Formula  Space group  Case  Functional  Result
ZrTiSi4  F222  -0.8% biaxial strain in the (010) plane  PBEsol  DOS within ~0.2 eV of EF 0.347 states/eV per atom; energy relative to the unstrained structure 2.860 meV/atom; mean biaxial stress (tension positive) -3.499 GPa
KRbAl2Ge2O8  P3  +2% biaxial strain in the (0001) plane  r2SCAN  calculated Eg^dir 4.400 eV